According to mBEEF, HgAg₂GeS₃Te (Cm) has a theoretical lowest direct bandgap of 0.377 eV. At the sX-LDA level, a laurionite-type HPbOI(010) slab (10.4 Å thick film) shows a theoretical lowest direct bandgap of 3.406 eV. At the r2SCAN level, an Al₂InBAs₄(112̄0) slab (R3m) (5.9 Å thick film) shows a theoretical lowest direct bandgap of 0.236 eV. At the PBEsol level, a LaK₂O₆At(110) slab (Fm3̄m) (6.1 Å thick film) shows a theoretical lowest direct bandgap of 0.961 eV. At the rVV10 level, an ultrathin sheet of SnFBr (P2₁/m) (3L) shows a theoretical lowest direct bandgap of 3.142 eV. According to HSE06+D3(BJ), a sheet of ScSiSe3 (R-3) (2 layers) has a theoretical lowest direct bandgap of 2.203 eV. According to HSEsol, an Al₅InAs₆(100) slab (C2) (12.2 Å thick film) has a theoretical lowest direct bandgap of 1.693 eV. According to HSE06, the (100) surface of CuIrS2 (P2/m) (11.8 Å film) has a theoretical lowest direct bandgap of 1.653 eV. According to PBEsol+D3, a strontium tellurate(010) slab (P2/c) (18.1 Å thick film) has a theoretical lowest direct bandgap of 1.891 eV. At the HSE06 level, an ordered Mg₀.₂₅Cd₀.₇₅S₀.₅Se₀.₅(112̄0) slab (R3m) (6.3 Å thick film) shows a theoretical lowest direct bandgap of 2.750 eV. According to HSE12+SOC, ordered CaSe₀.₈Te₀.₂ (I4/m) has a theoretical lowest direct bandgap of 3.450 eV. According to HISS+SOC, the (100) surface of PbB2Se4 (I422) (11.1 Å film) has a theoretical lowest direct bandgap of 1.986 eV.